First-principles data

Calculations on intermetallic Pd$_{3}$Cu$_{2}$Zn$_{4}$ (C2/m) with r2SCAN yield a minimum Pd–Zn interatomic distance of 2.53 Å and a minimum Cu–Zn interatomic distance of 2.60 Å. With r2SCAN, we obtain for intermetallic TiMo (Cmmm) a minimum Ti–Mo interatomic distance of 2.67 Å and a minimum Mo–Mo interatomic distance of 2.74 Å. With r2SCAN, we obtain for Ag2ZrIn (P4mm) a minimum Ag–Ag interatomic distance of 2.87 Å, a minimum Ag–In interatomic distance of 2.95 Å and a minimum Ag–Zr interatomic distance of 3.00 Å. Calculations on Ag$_{2}$Ge$_{3}$Te$_{4}$ (C2/m) with r2SCAN+rVV10 yield a minimum Ge–Te interatomic distance of 2.75 Å, a minimum Ag–Ag interatomic distance of 2.78 Å and a minimum Ag–Te interatomic distance of 2.82 Å.